Calculated properties

| formula | symmetry | case | method | remark | energy of substitution [eV] |
|---|---|---|---|---|---|
| monoclinic Ga₅AlP₃As₃ | Pm | Te_As defect (site 2 of 3), 1 in 6 | WC | doubtful: it includes the strain energy of another functional's geometry | 0.99 |
| YInGa2N4 | I-4 | Pb substituting for Y, 1 in 4 | DFT (r2SCAN) | - | 5.12 |
| tetragonal BaCu₂Se₂ | I4/mmm | Cl_Se defect, 1 in 10 | DFT-PBE | - | 0.25 |
| trigonal SnPtS₂Se₂ | P3m1 | Al_Sn defect, 1 in 4 | DFT (LDA) | doubtful: it includes the strain energy of another functional's geometry | -1.55 |